Calculated properties

Formula	Space group	Case	Functional	Remark	Result
a-TiO2 with a surface OH coverage of 4.1 per nm²	-	reaction [C5H7O2]* + Ru(tmm)(CO)3 → [C5H7O2]Ru(tmm)(CO)2* + CO (Ru(tmm)(CO)3 = tricarbonyl(trimethylenemethane)ruthenium) at a full inhibitor layer of acetylacetone (enol) (bound by Hacac + OH* → C5H7O2* + H2O; 2.0 per nm²), lateral cell area 1.46 nm², under 10 Pa of gas	transition-state theory on r2SCAN+rVV10	not checked against measurements; one patch of a glass that a learned potential made; with estimated vibrations	log10[k_des(product) (s⁻¹)] at 250 °C 10.7; log10 of the reactive uptake coefficient at 250 °C -15.8
reaction Mo((CH3)3CN)2(C2H5)Cl* + H* → Mo((CH3)3CN)2Cl* + C2H6* on Mo(110)	-	-	harmonic transition-state theory on rev-vdW-DF2	this method missed its lab check on barriers; the barrier may be far too high, as the path may not begin at the reactant's lowest pose	log10 of the site-normalized backward rate constant in s⁻¹ at unit coverages, 300 °C 4.1
alpha-AlF3	R-3c, No. 167	arsenic-for-aluminum substitution, μ_i = μ_i(pure element) for every species	HSE06 hybrid DFT	not checked against measurements	formation energy with the Fermi level at midgap 8.24 eV; favoured charge state with the Fermi energy at the middle of the band gap 0.00 e; formation energy in the +2 charge state with the Fermi level at the valence band maximum 0.54 eV; formation energy in the 0 charge state with the Fermi level at the valence band maximum 8.24 eV; formation energy in the -1 charge state with the Fermi level at the valence band maximum 16.95 eV; formation energy in the -2 charge state with the Fermi level at the valence band maximum 25.89 eV
amorphous SiO2 with 4.1 OH per nm²	-	reaction O-H* + AlCl3 → O-AlCl2* + HCl, 1.45 nm² cell, gas at 10 Pa	transition-state theory on ωB97M-V//r2SCAN+rVV10	r2SCAN+rVV10 missed its lab check on sticking probabilities; one patch of a glass that a learned potential made; the slab has a lower form	log10(k_−1/s⁻¹) for the reverse step at 250 °C 11.3; log10 of the reactive uptake coefficient at 250 °C 0.0